According to DD-r²SCAN, the V_O–Hᵢ center in indium gallium zinc oxide in P2/m (with its cations ordered, on the O site with 1 Ga + 3 In neighbours at a mean 2.15 Å, net spin 0 μB at charge +3 and 1 μB at charge +2, in a metastable form at charge +2) (remark: one charge is never the lowest (negative U); the pair isn't bound at some charges; an unsure charge correction; from an extrapolated curve; such barriers missed their lab check, and real ones can be far lower) has a ΔEb for electron capture, q = +3 (classical, from potential energy curves along the configuration coordinate) of 0.00 eV, a Marcus activation energy for electron capture by the defect in charge state +3 of 0.00 eV and a Marcus barrier for hole capture in charge state +2 of 1.39 eV.
According to PBEsol, Co3 cluster adsorbed on the clean (-111) surface of monoclinic HfO₂ (lowest form found, unreacted with the surface) (remark: the same calculation in r2SCAN+rVV10 missed its lab check; rests on an intact structure that is metastable against reacting with the surface) has an average adatom–adatom binding energy per atom of the cluster, isolated-adatom reference (positive = attractive) of 1.43 eV and an energy required to detach a single atom from the cluster onto the bare surface as an isolated adatom of 2.22 eV.
At the PBEsol on rescaled r²SCAN geometries level, a free-standing (110) slab, 2.23 nm thick, of molybdenum in Im-3m (10 atomic layers) shows a g(EF), electronic density of states per atom at the Fermi level of 0.703 states/(eV atom).
At the transition-state theory on optB88-vdW//r²SCAN+rVV10 level, tricarbonyl(trimethylenemethane)ruthenium adsorbed on a full inhibitor layer of 2,2,6,6-tetramethyl-3,5-heptanedione (enol) (bound by Hthd + NH2* → C11H19O2* + NH3; 1.7 per nm²) on amorphous Si₃N₄ surface with 4.3 NH₂ nm⁻² and 4.3 NH nm⁻² (1.16 nm² cell) (remark: not checked against measurements; one patch of a glass that a learned potential made; the slab has a lower form; with estimated vibrations) shows a log10(k_des/s⁻¹) for molecular desorption at 150 °C of 10.7, a log10(k_des/s⁻¹) for molecular desorption at 250 °C of 12.0 and a log10(k_des/s⁻¹) for molecular desorption at 350 °C of 12.9.
According to collision-limit rate theory on PBE0-D3(BJ)//ωB97X-D3(BJ), the gas-phase ligand exchange Al(CH3CH(CH3)O)(CH3)2 + AlH3 → AlH(CH3)2 + AlH2(CH3CH(CH3)O) (remark: not checked against measurements; no saddle was found, and the real rate may be far lower; the pair may be trapped as a complex) has an upper limit to log₁₀ k at 100 °C (high-pressure limit, k in cm³ molecule⁻¹ s⁻¹) of -9.5, an upper limit to log₁₀ k at 200 °C (high-pressure limit, k in cm³ molecule⁻¹ s⁻¹) of -9.4, an upper limit to log₁₀ k at 300 °C (high-pressure limit, k in cm³ molecule⁻¹ s⁻¹) of -9.3 and an upper limit to log₁₀ k at 400 °C (high-pressure limit, k in cm³ molecule⁻¹ s⁻¹) of -9.3.
At the r²SCAN+rVV10 level, a wurtzite AlN(0001) capacitor with short-circuited Al(001) electrodes (8 cation planes thick, fcc Al strained to fit the film, abrupt single-domain model, at the interface that the polarization points away from) (remark: not checked against measurements; an electrode reconstructed) shows an interface distance d from the film's terminal cations to the electrode's first atomic layer of 2.64 Å, a rumpling of the electrode's first atomic plane of 1.22 Å, a Bader charge per unit area of the electrode half nearer the interface of 7.02 e/nm², a mean Bader charge on the outermost nitrogen atoms of the film of -2.41 e and a maximum height of the film's N atoms above its outermost cation plane of 0.60 Å.
According to PBEsol ΔSCF on r²SCAN+rVV10 geometries, an O atom (in CH3O; bonded to C, and to 3 Ta of the surface) of reacted MeOH (split into CH3O (on Ta) and H (on Ta)) on clean Ta(110) (coverage 0.81 per nm²) (remark: other products may be lower) has an O 1s core-level binding energy (CLBE, Fermi-level reference, aligned to one measured peak) of 532.64 eV.
According to transition-state theory on optB88-vdW//r²SCAN+rVV10 (no better than guessing on published processes), the initial uptake of Ge2H6 with no inhibitor on 2×1 reconstruction of Si(100) saturated with one H per dimer atom, compared against amorphous SiO₂ carrying 4.1 OH per nm² (precursor at 10 Pa) (remark: r2SCAN+rVV10 missed its lab check on sticking probabilities; first steps on ideal surfaces, not a film's selectivity; one patch of a glass that a learned potential made; the slab has a lower form; this approach missed its lab check on selectivity) has a log₁₀[r_uptake(H-terminated Si)/r_uptake(SiO₂)] at 400 °C of -4.2, a log₁₀[r_uptake(H-terminated Si)/r_uptake(SiO₂)] at 500 °C of -3.5 and a log₁₀[r_uptake(H-terminated Si)/r_uptake(SiO₂)] at 600 °C of -3.0.